1. NaLi2Cu3Cl6 (space group P31m): r²SCAN (remark: doubtful: it includes the strain energy of another functional's geometry) ΔH_mix relative to LiCuCl2 (P3m1) and NaCuCl2 (P3m1) -6.443 meV atom⁻¹